Simulation summary

| Compound | System | Theory | Remark | Reaction energy for filling the oxygen vacancy with ½F$_2$ (charge state 0 → +1, Fermi level at the CBM, negative if favorable) [eV] | Reaction energy for filling the oxygen vacancy with ½F$_2$ (charge state +2 → +1, Fermi level at the CBM, negative if favorable) [eV] |
|---|---|---|---|---|---|
| F_O defect in amorphous InGaZnO$_4$ with a low mass density of 5.53 g cm⁻³ | O site, original bond lengths 1.83 Å (Ga), 1.98 Å (Zn), 2.16 Å (In), 2.49 Å (Zn) | DFT (r2SCAN) | a learned potential made the glass; not checked against measurements; one site in one model | -4.70 | -5.30 |